* unsupported (110) nanosheet comprising 8 cationic layers of m-ZrO₂ (P21/c), peroxo groups on both surfaces from 1 additional O per 39 Å² on each: r²SCAN+rVV10 (remark: not checked against measurements) surface relaxation of the metal-layer spacing d_1,2 compared with the bulk crystal (first layer outermost, mean of both surfaces) -18.1 %, surface relaxation of the metal-layer spacing d_2,3 compared with the bulk crystal (first layer outermost, mean of both surfaces) 7.5 %, surface relaxation of the metal-layer spacing d_3,4 compared with the bulk crystal (first layer outermost, mean of both surfaces) -4.5 %, surface relaxation of the metal-layer spacing d_4,5 compared with the bulk crystal (first layer outermost, mean of both surfaces) 2.8 %
* a free-standing (011) film of 16 cation layers cut from monoclinic (P21/c) Hf0.5Zr0.5O2, Hf and Zr in alternate planes, bare: r²SCAN+rVV10 (remark: this method missed its lab check) cation interlayer relaxation Δd_1,2 vs. bulk (counted from the higher-E_vac surface) -18.0 %, cation interlayer relaxation Δd_2,3 vs. bulk (counted from the higher-E_vac surface) 6.4 %, cation interlayer relaxation Δd_3,4 vs. bulk (counted from the higher-E_vac surface) -2.7 %, cation interlayer relaxation Δd_4,5 vs. bulk (counted from the higher-E_vac surface) 0.8 %, cation interlayer relaxation Δd_5,6 vs. bulk (counted from the higher-E_vac surface) -0.5 %, cation interlayer relaxation Δd_6,7 vs. bulk (counted from the higher-E_vac surface) 0.2 %
* 7-cation-layer α-Ga₂O₃(112̄0) slab (corundum, R3̄c) in vacuum, orientation given in the axes of a 5.0 × 5.0 × 13.4 Å cell, both faces clean: r²SCAN+rVV10 (remark: this method missed its lab check) surface relaxation of the metal-layer spacing d_1,2 compared with the bulk crystal (first layer outermost, mean of both surfaces) 3.4 %, surface relaxation of the metal-layer spacing d_2,3 compared with the bulk crystal (first layer outermost, mean of both surfaces) 0.2 %, surface relaxation of the metal-layer spacing d_3,4 compared with the bulk crystal (first layer outermost, mean of both surfaces) 0.0 %
* unsupported 6-cation-layer (101) slab cleaved from ferroelectric o-HfO₂ (Pca21), polar axis ∥ c, H₂O adsorbed on both sides (3 per side per 36 Å² cell), the positive side losing 1 H⁺ per cell to the negative side: r²SCAN+rVV10 (remark: not checked against measurements) percentage change from bulk in the separation of cation layers 1 and 2 (labelled from the positively polarised face) -9.8 %, percentage change from bulk in the separation of cation layers 2 and 3 (labelled from the positively polarised face) 4.7 %, percentage change from bulk in the separation of cation layers 3 and 4 (labelled from the positively polarised face) -2.3 %, percentage change from bulk in the separation of cation layers 4 and 5 (labelled from the positively polarised face) 1.0 %, percentage change from bulk in the separation of cation layers 5 and 6 (labelled from the positively polarised face) -1.9 %
* a free-standing (210) film of 26 cation layers cut from rock salt (Fm-3m) MgO, bare: r²SCAN+rVV10 (remark: this method missed its lab check) surface relaxation of the metal-layer spacing d_1,2 compared with the bulk crystal (first layer outermost, mean of both surfaces) 2.1 %, surface relaxation of the metal-layer spacing d_2,3 compared with the bulk crystal (first layer outermost, mean of both surfaces) -21.9 %, surface relaxation of the metal-layer spacing d_3,4 compared with the bulk crystal (first layer outermost, mean of both surfaces) 15.7 %, surface relaxation of the metal-layer spacing d_4,5 compared with the bulk crystal (first layer outermost, mean of both surfaces) -2.9 %, surface relaxation of the metal-layer spacing d_5,6 compared with the bulk crystal (first layer outermost, mean of both surfaces) -0.8 %, surface relaxation of the metal-layer spacing d_6,7 compared with the bulk crystal (first layer outermost, mean of both surfaces) 0.7 %
* freestanding (100)-oriented rutile TiO₂ (P42/mnm) film 5 cation layers thick, uncovered surfaces: r²SCAN+rVV10 (remark: this method missed its lab check) surface relaxation of the metal-layer spacing d_1,2 compared with the bulk crystal (first layer outermost, mean of both surfaces) -2.3 %, surface relaxation of the metal-layer spacing d_2,3 compared with the bulk crystal (first layer outermost, mean of both surfaces) 1.0 %
* a free-standing (10-10) film of 6 cation layers cut from wurtzite (P63mc) ZnO, 2×1 cell, with 1 NH3 taken up on each face per 34 Å² cell: r²SCAN+rVV10 (remark: not checked against measurements; sensitive to the arrangement of H) cation interlayer relaxation Δd_1,2 vs. bulk (counted from the higher-E_vac surface) -2.2 %, cation interlayer relaxation Δd_2,3 vs. bulk (counted from the higher-E_vac surface) -0.3 %, cation interlayer relaxation Δd_3,4 vs. bulk (counted from the higher-E_vac surface) -0.1 %, cation interlayer relaxation Δd_4,5 vs. bulk (counted from the higher-E_vac surface) -0.3 %, cation interlayer relaxation Δd_5,6 vs. bulk (counted from the higher-E_vac surface) -2.2 %
* a free-standing (100) film of 6 cation layers cut from rutile (P42/mnm) SnO2, at +2% biaxial strain, bare: r²SCAN+rVV10 (remark: this method missed its lab check) surface relaxation of the metal-layer spacing d_1,2 compared with the bulk crystal (first layer outermost, mean of both surfaces) 1.8 %, surface relaxation of the metal-layer spacing d_2,3 compared with the bulk crystal (first layer outermost, mean of both surfaces) 0.1 %, surface relaxation of the metal-layer spacing d_3,4 compared with the bulk crystal (first layer outermost, mean of both surfaces) 0.2 %